Computed values

Task: estimate the GGA-PBEsol result for CLaO (space group C2/m).
Answer: mean electron mass 1.47 m_e

Q: What does GGA-PBEsol give for O9Pb3SnTi2 (space group Cm) (-1.5% uniaxial deformation along [001])?
A: The mean electron mass is 1.28 m_e.

Q: What does GGA-PBEsol give for Cd2GeN4Si (space group I-42m)?
A: The mean electron mass is 0.14 m_e.

Task: estimate the HSE06 hybrid DFT result for Cs3GaO6Tl2 (space group C2/m) (biaxially strained by +0.75% in the (010) plane).
Answer: mean electron mass 0.30 m_e

Task: estimate the HLE17 result for AsBiCa2OSr2 (space group I4mm).
Answer: mean electron mass 0.29 m_e

Task: estimate the HSE06 hybrid DFT result for r-BN (space group R3m) (at 4.5 GPa).
Answer: mean electron mass 0.44 m_e

Q: What does DFT-LDA give for AuCs2CuTe2 (space group C2/m)?
A: The mean electron mass is 0.25 m_e.

Q: What does optB88-vdW give for wolframite-type InO4V?
A: The mean electron mass is 2.42 m_e.

Task: estimate the HSE06 hybrid DFT result for LiLuTe2 (space group R-3m).
Answer: mean electron mass 0.36 m_e

Q: What does DFT-LDA give for C10H3Br2Cl2IN2 (space group P1) (remark: doubtful)?
A: The mean electron mass is 5.35 m_e.

Task: estimate the r2SCAN meta-GGA result for SrTl2MoWO8 (space group R3m).
Answer: mean electron mass 2.12 m_e

Task: estimate the AK13 result for BiCuS2SeSr (space group Cmcm) (remark: doubtful).
Answer: mean electron mass 0.39 m_e

Q: What does rev-vdW-DF2 give for F3P (space group P63) (under an applied pressure of 2 GPa) (remark: doubtful)?
A: The mean electron mass is 1.89 m_e.

Q: What does r²SCAN+rVV10 give for Sr3NiO4 (space group Pm-3m) (on the lattice of Sr3PbO4) (remark: doubtful)?
A: The mean electron mass is 1.32 m_e.

Task: estimate the r²SCAN+D4 result for C17H22B10 (space group P-1) (under an applied pressure of 6 GPa).
Answer: mean electron mass 2.49 m_e

Q: What does r2SCAN meta-GGA give for HgZnSeTe (space group P-4m2) (remark: doubtful: the gap is so narrow that the bands may be inverted)?
A: The mean electron mass is 0.03 m_e.

Task: estimate the HSE06 hybrid DFT result for Cl6MgSn2 (space group C2/m).
Answer: mean electron mass 0.60 m_e

Q: What does GFN1-xTB (tight binding) give for AlB4N5 (space group I-4m2) (biaxially strained by -1.5% in the (100) plane) (remark: doubtful)?
A: The mean electron mass is 2.19 m_e.

Task: estimate the GGA-PBEsol result for HfO8Zr3 (space group P1) (biaxially strained by +1.5% in the (001) plane) (remark: doubtful).
Answer: mean electron mass 1.70 m_e

Task: estimate the GGA-PBEsol result for Cd3PbS4 (space group Pm) (under biaxial strain of +2.25% in the (001) plane, other dimensions fixed).
Answer: mean electron mass 0.27 m_e

Task: estimate the mTASK result for SnO (space group Pmn21).
Answer: mean electron mass 0.36 m_e

Q: What does GGA-PBEsol give for AuBa2BrSe2 (space group R-3m)?
A: The mean electron mass is 0.55 m_e.

Q: What does r²SCAN+D3(BJ) give for CClN (space group I4mm) (at 1.5 GPa) (remark: doubtful: two programs disagree under rVV10)?
A: The mean electron mass is 1.14 m_e.

Q: What does HSE06 hybrid DFT give for AgAlSe2 (space group P3m1)?
A: The mean electron mass is 0.13 m_e.

Q: What does GGA-PBEsol give for BH5Hg (space group C2/c)?
A: The mean electron mass is 0.32 m_e.

Q: What does r2SCAN meta-GGA give for Ca5S4Se (space group C2/m) (remark: doubtful)?
A: The mean electron mass is 0.42 m_e.

Task: estimate the r²SCAN+D3(BJ) result for C2H18HgN2O12S2 (space group P-1) (under an applied pressure of 1 GPa).
Answer: mean electron mass 1.36 m_e

Q: What does MS1 give for MgSe2Zn (space group I-42d)?
A: The mean electron mass is 0.18 m_e.

Q: What does r2SCAN meta-GGA give for In2Al3N5 (space group C2/m) (remark: doubtful)?
A: The mean electron mass is 0.25 m_e.

Task: estimate the WC result for BiCa2NbO6 (space group C2/m).
Answer: mean electron mass 0.45 m_e

Q: What does r²SCAN+rVV10 give for PdPtSe2O6 (space group P-1) (-3% uniaxial strain along [001])?
A: The mean electron mass is 1.54 m_e.

Task: estimate the HSE06 hybrid DFT result for In2O6SnSr (space group R-3).
Answer: mean electron mass 0.34 m_e